Calculated properties

Task: estimate the DFT (r2SCAN) result for the CuY3Te5(130) surface (#63).
Answer: surface energy σ 0.36 J m⁻²

Task: estimate the DFT (r2SCAN) result for the Pt2Ni13(032) surface (#2).
Answer: surface energy σ 1.91 J m⁻²

Task: estimate the DFT (r2SCAN) result for the ZnPd5CoS2(118) surface (#119).
Answer: surface energy σ 1.05 J m⁻²

Task: estimate the DFT (r2SCAN) result for the (101) surface of CuZr2N3 (Immm).
Answer: surface energy σ 1.21 J m⁻²

Q: What does r2SCAN+rVV10 give for the (110) surface of gamma-SeO2 (Pmc21)?
A: The surface energy σ is 0.58 J m⁻².

Task: estimate the DFT (r2SCAN) result for the Pd7Ni2Sb(11-3) surface (#12).
Answer: surface energy σ 1.28 J m⁻²

Q: What does r2SCAN+rVV10 give for the AgTh4As3(310) surface (#221)?
A: The surface energy σ is 1.37 J m⁻².

Task: estimate the r2SCAN+U result for the RuNi2Li3O6(101) surface (#70).
Answer: surface energy σ 1.18 J m⁻²

Q: What does r2SCAN+rVV10 give for the (30-1) surface of Ru2OBr2Cl4 (Cm) (remark: may be polar)?
A: The surface energy σ is 0.16 J m⁻².

Task: estimate the DFT (r2SCAN) result for the Zr3O(010) surface (#74).
Answer: surface energy σ 2.11 J m⁻²

Q: What does r2SCAN+rVV10 give for the (211) surface of Cs2SrCdI6 (I4/m)?
A: The surface energy σ is 0.24 J m⁻².

Q: What does DFT (r2SCAN) give for the Co2Fe3Y(30-31) surface (#191)?
A: The surface energy σ is 2.08 J m⁻².